DFT results

| crystal | theory | elastic shear modulus [GPa] | Young's modulus E [GPa] | experiment |
|---|---|---|---|---|
| cotunnite-type calcium fluoride | r²SCAN | 36 | 95 | CaF2 (Fm-3m): shear modulus = 43.1 GPa (273.1 K, Hill average of single-crystal constants), Young's modulus = 110 GPa |
| CuTi3C2 MAX phase | r²SCAN | 46.6 | 128 | - |